Simulation summary

At the DFT-r2SCAN level, YIr6Ge3Si [P-6m2] shows a unit-cell parameter a of 7.115 Å and a c-axis lattice parameter of 3.854 Å.
At the r2SCAN+rVV10 level, a bismuth dopant on a zirconium site (BiZr) in Co₂ZrSi₂ [I4/mmm, no. 139] (1 of 5 replaced) shows a ΔE_sub of 5.03 eV.
According to DFT-HSE06, the (11-20) SnGeSiO₆ surface [P312, no. 149] (7.2 Å thick film) (remark: doubtful: the cells may differ in a second way, such as a distortion that only some of them made, so their differences needn't come from the stated change) has a mean nearest-neighbor separation of 1.753 Å and a separation of the closest pair of atoms of 1.611 Å.
According to DFT-r2SCAN, the (101) Fe₂Ir₃Zn surface [P4/mmm, no. 123] (5.2 Å thick film) (remark: doubtful: it includes the strain energy of another functional's geometry) has a surface energy per unit area of 2.02 J m-2.